DFT results

PBEsol gives Nb3Mo2Al in P4/mmm a lowest Γ-point phonon frequency excluding acoustic modes (imaginary reported as negative) of 96.67 cm-1.
PBEsol predicts that ScGa2AlN4 in Pmm2 has a lowest Γ-point phonon frequency excluding acoustic modes (imaginary reported as negative) of 138.0 cm-1, an ε_∞ (isotropic average) of 5.998, an energy at which optical absorption first reaches 10 per micrometre of 3.561 eV, a 589 nm reflectivity of 20.43 %, an index of refraction at 589 nm of 2.649 and an extinction coefficient k at 589 nm of 0.000.
r2SCAN gives UCd2P2O10 in C2/m a lowest Γ-point phonon frequency excluding acoustic modes (imaginary reported as negative) of 57.97 cm-1.
rVV10 gives C18H10Cl2N2O4 in P2_1/c (at 6 gigapascals) a lowest Γ-point phonon frequency excluding acoustic modes (imaginary reported as negative) of 54.85 cm-1.
vdW-DF2 predicts that Bi2 Cd1 in P-3m1 has a lowest Γ-point phonon frequency excluding acoustic modes (imaginary reported as negative) of 56.82 cm-1.
PBEsol gives Au4Cu3Li in I4/mmm a lowest Γ-point phonon frequency excluding acoustic modes (imaginary reported as negative) of 67.34 cm-1.
MACE-MPA-0 (machine-learned potential) predicts that C5 Nb4 in I4/m has a lowest Γ-point phonon frequency excluding acoustic modes (imaginary reported as negative) of 122.9 cm-1.
GFN1-xTB (tight binding) gives Nb7 Ru1 in I4/mmm a lowest Γ-point phonon frequency excluding acoustic modes (imaginary reported as negative) of 74.00 cm-1.